Computed values

compound & symmetry & case & functional & remark & E$_{surf}$ [J m⁻²] & measured \\
\hline
Ba$_{6}$F$_{42}$KSi$_{6}$Ta & No. 148 & (11$\bar{2}$0) surface plane & DFT-r2SCAN & - & 0.28 & - \\
HfN$_{3}$Re & No. 63 & (011) surface plane & DFT-r2SCAN & - & 1.23 & - \\
Y$_{2}$Ge$_{2}$O$_{7}$ (yttrium pyrogermanate) & No. 12 & (132) surface plane & DFT-r2SCAN & - & 1.16 & - \\
Co$_{5}$Ga$_{3}$Pt$_{4}$ & No. 12 & (100) surface plane & DFT-r2SCAN & - & 1.24 & - \\
Zn21S20 & Cm & (010) surface & DFT-r2SCAN & - & 0.48 & - \\
antiferroelectric orthorhombic lead hafnate & - & (011) surface plane & DFT-r2SCAN & - & 1.09 & - \\
Rb$_{3}$Se$_{4}$V & No. 62 & (110) surface plane & r2SCAN+rVV10 & - & 0.31 & - \\
BH$_{2}$O$_{5}$V & No. 2 & (110) surface plane & r2SCAN+U+rVV10 & perhaps lowered by a distortion & 0.36 & - \\
IrPRh & No. 216 & (100) surface plane & DFT-r2SCAN & - & 1.98 & - \\
Au$_{2}$MgPb$_{4}$Pt$_{4}$SnZr$_{4}$ & No. 82 & (101) surface plane & r2SCAN+rVV10 & may be polar & 1.43 & - \\
InN$_{3}$Ti$_{4}$ & No. 194 & (20$\bar{2}$1) surface plane & DFT-r2SCAN & - & 1.97 & - \\
Ba$_{2}$Hf$_{3}$Nb$_{4}$O$_{15}$Sr$_{2}$ & No. 123 & (001) surface plane & DFT-r2SCAN & - & 1.10 & - \\
KCu2BS3 & Pnma & (001) surface & r2SCAN+rVV10 & - & 0.40 & - \\
Tl$_{3}$AsSe$_{3}$ (thallium arsenic selenide) & No. 160 & (11$\bar{2}$0) surface plane & r2SCAN+rVV10 & - & 0.38 & - \\
Cu3TaTe4 & Fmm2 & (012) surface & r2SCAN+rVV10 & may be polar & 0.63 & - \\
AlHfSi & No. 63 & (131) surface plane & DFT-r2SCAN & - & 1.63 & - \\
Zr5Pt2In4 & Pnma & (011) surface & DFT-r2SCAN & - & 1.49 & - \\
anti-CdI2-type dititanium oxide & - & (01$\bar{1}$1) surface plane & DFT-r2SCAN & - & 1.82 & - \\
PaPd6Sn & Fm-3m & (100) surface & DFT-r2SCAN & - & 1.44 & - \\
hcp cobalt & No. 194 & (10$\bar{1}$1) surface plane & DFT-r2SCAN & - & 2.46 & Co (β (HCP), P63/mmc): mean surface energy 2.1 J/m² \\
Cu2SeS & P-4m2 & (110) surface & DFT-r2SCAN & - & 0.51 & - \\
AlLa$_{3}$O$_{6}$ & No. 62 & (010) surface plane & DFT-r2SCAN & - & 0.93 & - \\
CaAl3 & Cmcm & (100) surface & DFT-r2SCAN & - & 0.75 & - \\
MgO$_{2}$Zn & No. 141 & (100) surface plane & DFT-r2SCAN & - & 0.97 & - \\
CoHoSn & No. 62 & (201) surface plane & DFT-r2SCAN & - & 1.36 & - \\
RaCaTi2O6 & Pm-3m & (310) surface & r2SCAN+rVV10 & perhaps lowered by a distortion & 1.25 & - \\
Ag$_{2}$S$_{3}$Si & No. 14 & (11$\bar{2}$) surface plane & DFT-r2SCAN & - & 0.33 & - \\
Ba$_{3}$Ca$_{4}$Cl$_{2}$H$_{12}$ & No. 174 & (0001) surface plane & DFT-r2SCAN & - & 0.49 & - \\
β′-molybdenum trioxide & - & (10$\bar{1}$) surface plane & DFT-r2SCAN & perhaps lowered by a distortion & 0.50 & - \\
LaO$_{8}$TlW$_{2}$ & No. 82 & (100) surface plane & DFT-r2SCAN & - & 0.60 & - \\
Sc$_{2}$O$_{3}$ (scandium oxide) & No. 12 & (10$\bar{1}$) surface plane & r2SCAN+rVV10 & - & 1.36 & - \\
Al$_{7}$CaCu$_{5}$ & No. 44 & (101) surface plane & DFT-r2SCAN & - & 1.34 & - \\